Au4Si (space group I-42m), [110] axis strained uniaxially by -3%; PET-OMat-S (machine-learned potential) (remark: without LO-TO splitting); highest Γ-point phonon frequency: 298 cm^-1
YNiGa2Al4 (space group P4/mmm); DFT-PBEsol; E_form: -0.51 eV per atom